Simulation summary

Compound; Case; Method; Remark; Core-level Sb 3d5/2 binding-energy shift (relative to Sb bonded to 3 Si in gaseous Sb(SiMe3)3) [eV]
α-cristobalite SiO2(101) surface with 4.9 single silanol groups per nm²; "Sb atom (in C6H18SbSi2Sn; bonded to 2 Si and Sn) of the adsorbed product of the step O-SnCl* + Sb(SiMe3)3 → O-Sn(Sb(SiMe3)2)* + SiMe3Cl (earlier: SnCl2 binds at O-H and loses Cl as HCl), coverage 0.61 per nm²"; HSE06 ΔSCF on r2SCAN+rVV10 geometries; "not checked against measurements; the product may have lower forms"; -0.35